Compound  Symmetry  Functional  Result
AuBe5-type ZrNi5  F-43m  RPBE  m_spin(Zr) 0.04 μB; m_spin(Ni) 0.35 μB
C15 ZrZn2  Fd-3m  rVV10  m_spin(Zr) 0.49 μB
L12 Zr3Al  -  revTPSS  m_spin(Zr) 0.00 μB